r2SCAN run on SrCu (space group P63/mmc) finished: r2SCAN plasma frequency = 3.95 eV, line resistivity at 8 nm linewidth and 300 K (square cross-section, r2SCAN) = 26.0 μΩ cm, r2SCAN electron-phonon resistivity at 77 K in the Ziman approximation = 2.35 μΩ cm, phonon-limited (1/ρ)(dρ/dT) at T = 300 K from r2SCAN = 0.35 % per K, Drude momentum relaxation time at T = 300 K calculated with r²SCAN = 26.4 fs, electrical resistivity anisotropy ratio (max/min) = 1.05
r2SCAN run on YbPd2Ge2 (space group #139) finished: r2SCAN plasma frequency = 4.69 eV, line resistivity at 8 nm linewidth and 300 K (square cross-section, r2SCAN) = 31.7 μΩ cm, Ziman resistivity ρe-ph at T = 77 K = 5.65 μΩ cm, phonon-limited (1/ρ)(dρ/dT) at T = 300 K from r2SCAN = 0.35 % per K, Drude momentum relaxation time at T = 300 K calculated with r²SCAN = 8.1 fs, ρ_max/ρ_min over crystal directions in r2SCAN = 1.49
r2SCAN run on Th2Ge (space group #140) finished: r2SCAN plasma frequency = 3.92 eV, line resistivity at 8 nm linewidth and 300 K (square cross-section, r2SCAN) = 28.0 μΩ cm, r2SCAN electron-phonon resistivity at 77 K in the Ziman approximation = 4.50 μΩ cm, phonon-limited (1/ρ)(dρ/dT) at T = 300 K from r2SCAN = 0.345 % per K, Drude momentum relaxation time at T = 300 K calculated with r²SCAN = 14.6 fs, ρ_max/ρ_min over crystal directions in r2SCAN = 1.53
r2SCAN run on KIr2B2 (space group #139) finished: r2SCAN plasma frequency = 3.70 eV, line resistivity at 8 nm linewidth and 300 K (square cross-section, r2SCAN) = 26.8 μΩ cm, Ziman resistivity ρe-ph at T = 77 K = 3.15 μΩ cm, phonon-limited (1/ρ)(dρ/dT) at T = 300 K from r2SCAN = 0.42 % per K, Drude momentum relaxation time at T = 300 K calculated with r²SCAN = 13.4 fs, ρ_max/ρ_min over crystal directions in r2SCAN = 11.30